Calculated properties

Formula	Case	Theory	Remark	Decadic logarithm of the kinetic constant for passing over the barrier, k in s⁻¹, at 400 °C	Decadic logarithm of the kinetic constant for passing over the barrier, k in s⁻¹, at 600 °C	Decadic logarithm of the kinetic constant for passing over the barrier, k in s⁻¹, at 800 °C	Decadic logarithm of the kinetic constant for passing over the barrier, k in s⁻¹, at 1000 °C
otherwise clean Si(001)-2×1 with one P atom in the nearest like top site not bonded to the site	reaction SiH2* → SiH* + H* (decomposition of an adsorbed fragment; the group's H moves to a surface Si atom that is bonded to its site) bridging neighbouring atoms of two dimers in one row (Si and Si), 2.36 nm² slab cell	transition-state theory on rev-vdW-DF2//r2SCAN+rVV10	r2SCAN+rVV10 missed its lab check on barriers	7.2	8.6	9.5	10.1